an N vacancy with added F near the interface of Si3N4 on Si(001), 0.1 Å into the Si from interface 1; HSE06 hybrid DFT (remark: one site in one model); net magnetic moment (spin only) in charge state +1 1 μ_B; nearest-neighbor distance of the F atom, to Si, charge state +1 1.639 Å; IAO partial charge on F (charge state +1) -0.54 e; largest atomic Hirshfeld spin population, on Si, charge state +1 0.39 μ_B
gaseous SnFBr2⁺, cation of: dibromofluorotin; ωB97M-V//ωB97X-D3(BJ); multiplicity of the electronic ground state 1
a-InGaZnO (In:Ga:Zn = 2:2:1), O atom (bonded to 2 In and 2 Ga; 3.51 Å from the defect) at interstitial H (charge +1; as a hydroxyl; nearest metals Ga at 2.4 Å, Ga at 2.4 Å, In at 2.9 Å, In at 3.1 Å and Ga at 3.1 Å); r2SCAN meta-GGA (remark: not checked against measurements; a learned potential made the glass; without the cell's charged background, about 0.2 eV higher per unit of positive charge; with the core hole its sign may differ); O 1s binding energy shift in the initial-state approximation, relative to the O mean in the pristine film 0.66 eV; O 1s binding energy shift in the initial-state approximation, relative to the same atom without the defect 0.50 eV
polar o-phase (Pca21) ZrO2 (111) film with 5 layers of metal ions and vacuum on both sides, polar axis along c, 1 O per surface replaced by 2 F each, per 46 Å² cell; one-shot HSE06 on r2SCAN+rVV10 orbitals and geometries (remark: this method missed its lab check; it may have no barrier to the lower form; only metastable; the k-mesh can miss a band edge); ionization energy from the bulk VBM at the positive polar surface 8.25 eV; depth of the bulk valence band maximum below the vacuum level of the negative polar face 9.51 eV
the reaction C2H6* → C2H5* + H* on Si-terminated C49-TiSi2(021) (axes a < c < b); r2SCAN+rVV10//rev-vdW-DF2 (remark: not checked against measurements); Δ_rE for separately adsorbed species -0.70 eV
aqueous cleavage of the Si-C bond of SiF-CH2 at a corner of the cage Si4(CH2)6, whose other corners bear H (a cluster model of SiC) by OH⁻, 3 additional explicit water molecules, 1 M etchant, associative mechanism; PBE0-D3(BJ)/SMD//B3LYP-D4 (remark: this method missed its lab check); activation free energy at 25 °C (largest rise from the reactants or any earlier minimum) 124.5 kJ/mol; base-10 logarithm of the per-bond Eyring rate in s⁻¹ at 25 °C and an etchant concentration of 1 mol L⁻¹ -9.0
amorphous InGaZnO4, O atom (bonded to 1 Ga and 3 Zn at 1.92 to 2.06 Å), quenched, defect-free, sample ID 6; LAK on r2SCAN geometries (remark: such values missed their lab check; a learned potential made the glass); ¹⁷O quadrupole coupling constant (C_Q) -0.98 MHz
a-InGaZnO (In:Ga:Zn = 2:1:1), O atom (bonded to 1 In, 1 Ga and 1 Zn; 2.92 Å from the defect) at an O vacancy holding one H (charge +1; as H on metal; the missing O was bonded to 4 In; nearest metals In at 2.0 Å, In at 2.3 Å, In at 2.5 Å, In at 2.7 Å and In at 3.6 Å); LAK on r2SCAN geometries (remark: such values missed their lab check; a learned potential made the glass); ¹⁷O quadrupole coupling constant (C_Q) 2.14 MHz
unsupported (110) nanosheet of 16 cation layers taken from cubic rock-salt AlN (Fm-3m), uncovered surfaces; one-shot HSE06 on r2SCAN+rVV10 orbitals and geometries (remark: not checked against measurements); surface energy γ (mean of both faces) 3.5 J/m²; energy relative to bulk wurtzite (P63mc) 630.4 meV per cation; energy of the crystal that it was cut from relative to the bulk wurtzite (P63mc) phase 314.4 meV per cation
electron-impact ion-pair formation from gas-phase XeF4 giving XeF3⁺ and F⁻; CCSD(T)//ωB97X-D3(BJ) (remark: not checked against measurements); thermochemical threshold E_th(0 K) 9.67 eV
a-Al3O3N, reaction Al-N + H2O → Al-OH + H-N of one molecule with one Al-N bond, for a single site chosen for its low-energy transition state, bond length 1.87 Å, the Al under attack bound to 3 O and 1 N and the departing N to 4 Al, Al–N–Al angles to the bond 87°, 116° and 129°; transition-state theory on r2SCAN+rVV10 (remark: not checked against measurements; a learned potential made the glass; other bonds change too; may be several orders of magnitude too high; the search is unsure in glasses with a metal; includes the molecule's move from another atom, where it may react more easily; rough, as the saddle's unstable mode wasn't resolved; the attacked bond doesn't fully break; no tunnelling or back reaction); log10(k/s⁻¹) at 25 °C, with the molecule already next to the bond 6.0
metal-insulator-metal stack of monoclinic (010) HfO2 with (001) TiN electrodes and an additional oxygen dose of 3.7 × 10¹⁴ atoms/cm², Hf atom (bonded to 5 O at 1.90 to 2.31 Å; 2.3 Å from the defect's centre; 3.0 Å into the monoclinic HfO2(010) from the electrode's outer plane) at an O vacancy (2.0 Å into the monoclinic HfO2(010) from the electrode's outer plane) in a stack; LAK ΔSCF on r2SCAN geometries (remark: atoms' shifts narrowly missed their lab check; one small model of the interface; a lower structure may be missing; a final state screened by an electron from the metal, up to 1 eV under the poorly screened one; the oxide's binding energies are probably too high); Hf 4f binding energy relative to gas-phase HfF4 (solid referenced to the Fermi level, gas to the vacuum level) -8.48 eV
H/Si(110) (H-capped everywhere but the reacting site), band of the Si-H stretch of SiH bonded to Ge and two Si (one mode per cell) at the reacting site after the step SiH2Cl2(g) → SiH2Cl* + Cl* (at two bonded surface atoms (bare Ge and bare Ge)), A_cell = 1.3 nm²; r2SCAN+rVV10 (remark: the product may have lower forms); ω_harm 2170 cm^-1; anharmonicity-corrected wavenumber (Morse model) 2091 cm^-1; harmonic wavenumber ν̃ of the deuterated analogue (D instead of H) 1561 cm^-1
bare α-Al2O3(0001), Zn atom (bonded to 2 C, and to O and Al of the surface) of intact adsorbed ZnEt2, coverage 0.73 per nm²; PBEsol ΔSCF on r2SCAN+rVV10 geometries (remark: its lab check passed, but had no case like this; its calibration, in a metal, may not carry over; at best metastable, as a reacted form is lower); Zn 2p3/2 XPS binding energy referred to the vacuum level of the surface before adsorption and calibrated to a single measured peak 1027.60 eV
first activated complex in the rupture of the Si-O bond of the SiO2 model cluster Si(OH)3-OSiH3 by H2O in aqueous medium, 1 further explicit water, in pure water, associative path; at this point: Si-O forms; B3LYP-D4/C-PCM; silicon–oxygen separation along the bond to the leaving group 1.692 Å; magnitude of the imaginary frequency ν‡ 105 cm^-1; r(Si–O, forming) 1.954 Å; angle of the bond being formed to the leaving-group bond 81 °
zinc-blende InP (F-43m), vacancy of In next to a vacancy of P, charge -1, spin 1/2, about C3v symmetry, nucleus: In with 4 P at 2.55 to 2.58 Å, 4.06 Å from the atom with the most spin, mean of 3 alike; PBEsol on HSE06 geometries (remark: this charge is never the stable one; the isotropic part lacks core polarization); ¹¹⁵In isotropic hyperfine constant 53.6 MHz; axial hyperfine parameter b for indium-115 (with A∥ = a + 2b) 3.34 MHz